Formula; Case; Theory; Remark; Result
alpha-Al2O3; vacancy–Cl complex (V_O–Cl_O), charge +1, atom: O with 3 Al at 1.80 to 1.90 Å, 2.7 Å from the defect; r2SCAN ΔSCF; such values missed their lab check; "O 1s XPS chemical shift relative to the defect-free host -0.35 eV; O 1s initial-state CLS vs. defect-free bulk -0.28 eV; final-state contribution to the O 1s core-level shift relative to the perfect crystal -0.07 eV"
the reaction SiCl2I2* → SiClI2* + Cl* on Si-terminated C54-TiSi2(111); -; harmonic transition-state theory on RPBE//rev-vdW-DF2; the reactant is unbound in this method, so this means little; "log10(k_f/s⁻¹) at 200 °C 3.3; log10(k_f/s⁻¹) at 300 °C 4.9; log10(k_f/s⁻¹) at 400 °C 6.1"
Ru(EtCp)(dmpd) adsorbed on Ru(0001) precovered with 5.0 H per nm²; 1.59 nm² cell, dmpd: 2,4-dimethylpentadienyl; rev-vdW-DF2; "this method missed its lab check on clean surfaces; the search may have missed a lower arrangement of the layer"; "adsorption energy E_ads (negative = bound) -1.43 eV; ΔE_ads relative to the clean surface (positive = weaker adsorption) 0.06 eV"
Er-substituted rutile TiO2 (8-f.u. supercell, 2 Er_Ti, 1 oxygen vacancy); lowest-energy configuration found, zero stress, space group Imm2, ideal rutile axes a ≤ b; r2SCAN+rVV10; "not checked against measurements; undoped rutile TiO2 comes out much too soft; includes local shifts around the defects"; "polar displacement parallel to a averaged over titanium sites 0.076 angstrom; polar displacement parallel to b averaged over titanium sites 0.076 angstrom; average Ti polar off-centering along c 0.000 angstrom; point-charge polarization with formal ionic charges 10.0 μC/cm2"
ordinary-density a-SiO2 from a bond-switching model, with one extra Al atom; charge state +2, averaged over the lowest-energy site in each cell; r2SCAN; the glass is a bond-switching model; "net Bader charge of Al 1.87 e; total spin moment of the cell 1 Bohr magnetons"
amorphous ternary oxide containing indium and gallium in a mole ratio of 2 to 1; "H atom (neighbours In at 1.76 Å (which has 5 O), In at 2.22 Å (6 O); nearest O at 2.16 and 2.41 Å) at interstitial H (charge -1; as H on metal; nearest metals In at 1.8 Å, In at 2.2 Å, Ga at 2.3 Å, In at 2.6 Å and Ga at 3.5 Å)"; r2SCAN; "such values missed their lab check, which had only other elements; a learned potential made the glass; usually not the lowest form at this charge"; "C_Q(²H) 0.050 MHz; quadrupolar asymmetry 0.32"
gas-phase reaction BiMe2(OSiMe3) → BiMe2 + OSiMe3; -; CCSD(T)//PBE0-D3(BJ); not checked against measurements; bond dissociation enthalpy, ΔH_298 330.2 kJ/mol
amorphous Si3N4 with 4.3 NH2 and 4.3 NH per 100 Å² of surface; "reaction [C5HF6O2]* + HfCl4 → Cl* + [C5HF6O2]HfCl3 at a full inhibitor layer of hexafluoroacetylacetone (enol) (bound by Hhfac + NH2* → C5HO2F6* + NH3; 1.7 per nm²), less one molecule per cell,, lateral cell area 1.16 nm², under 10 Pa of gas"; transition-state theory on rev-vdW-DF2//r2SCAN+rVV10; "not checked against measurements; from a constrained structure, not a true saddle; its edge-sharing tetrahedra may be unusually reactive; one patch of a glass that a learned potential made; other bonds change too; the slab has a lower form; with estimated vibrations"; "log10 of the net rate per site in s⁻¹ at 150 °C, ignoring competing reactions -10.1; log10 of the net rate per site in s⁻¹ at 250 °C, ignoring competing reactions -5.7; log10 of the net rate per site in s⁻¹ at 350 °C, ignoring competing reactions -4.0"
wurtzite GaN with Ca on 33.3% of the cation sites and Nb on 16.7% of the cation sites; stress-free, one quasi-random Ga24Ca16Nb8N48 cell; r2SCAN+rVV10; -; "N effective coordination number 3.1; average bond distance of N to its bonded neighbors 1.993 angstrom"
H* on Rh(111) with 4.0 pre-adsorbed Cl* per nm²; in-plane cell area 1.01 nm²; rev-vdW-DF2; this method missed its lab check on clean surfaces; "formation energy referenced to gas-phase H2 -0.33 eV; ΔE_ads relative to the clean surface (positive = weaker adsorption) 0.19 eV"
gas-phase reaction Co(EtCp)2 → Co + [CH3][CH2][C]1[CH][CH][CH]([CH]2[CH][CH][CH][C]2[CH2][CH3])[CH]1; -; r2SCAN-D4//PBE0-D3(BJ); "the same calculation in ωB97M-V missed its lab check on main-group barriers; the saddle lies below the separated products; a ground state's spin is unsure; a bond opens before this saddle, over an unknown barrier; the products need a change of spin"; activation enthalpy ΔH‡ at 298 K, one step 268.4 kJ/mol
transition state in the aqueous cleavage of the Ge-Si bond of GeH2(SiH3)-SiH3 (a cluster model of SiGe) by HF2⁻; "3 further explicit waters, etchant at 1 mol/L, direct path with no adduct; at this point: Ge-F forms, Ge-Si breaks and H transfer"; B3LYP-D4/C-PCM; -; "Ge–Si_LG distance (LG: leaving group) 3.249 angstrom; abs(ν_imag) 197 cm^-1; Ge-F distance (forming bond) 1.875 angstrom; bond angle between the attacking and departing groups 169 °"